Computed values

Calculations on cubic ZrIrCoAl [F-43m] with HSE06 yield a density of states within about 0.2 eV of the Fermi energy of 0.199 states/eV per atom, a spin polarization around the Fermi energy of 100 %, a Voigt–Reuss–Hill shear modulus of 90.15 GPa, an E_Hill of 232.1 GPa, a single-crystal elastic constant C11 of 272.3 GPa and a single-crystal elastic constant C12 of 136.3 GPa. Calculations on trigonal HfSn2Te6 [P-3m1] (+2% biaxial strain in the (0001) plane, other dimensions held) with BEEF-vdW yield a density of states within about 0.2 eV of the Fermi energy of 0.381 states/eV per atom, a strain energy of 6.153 meV per atom and a direction-averaged in-plane stress σ_ip (positive for tension) of 1.375 GPa. With HSE06, we obtain for MgAg2Al2 [C2/m] (+2.4% biaxial strain in the (001) plane) a density of states within about 0.2 eV of the Fermi energy of 0.198 states/eV per atom and a direction-averaged in-plane stress σ_ip (positive for tension) of 3.017 GPa. With GGA-PBEsol, we obtain for CrFe2ZnN [P4/mmm] a density of states within about 0.2 eV of the Fermi energy of 0.921 states/eV per atom, a spin polarization around the Fermi energy of 3.35 %, a Voigt–Reuss–Hill shear modulus of 131.0 GPa, an E_Hill of 324.3 GPa, a single-crystal elastic constant C11 of 381.3 GPa and a single-crystal elastic constant C12 of 73.00 GPa. With r2SCAN+SOC, we obtain for hexagonal Ta4W3 [P6/mmm] a density of states within about 0.2 eV of the Fermi energy of 0.803 states/eV per atom. With PBEsol+SOC, we obtain for HfW3 [P4/mmm] (on the lattice of HfNb3) a density of states within about 0.2 eV of the Fermi energy of 0.993 states/eV per atom and an average Fermi velocity of 4.498 10⁵ m/s. Calculations on monoclinic Ba3LaO4 [C2/m] with LDA yield a density of states within about 0.2 eV of the Fermi energy of 0.227 states/eV per atom. With LDA, we obtain for hexagonal Sc3CoAl3Sn2 [P-62m] (on the lattice of Sc3CoAl3Ge2) a density of states within about 0.2 eV of the Fermi energy of 0.281 states/eV per atom.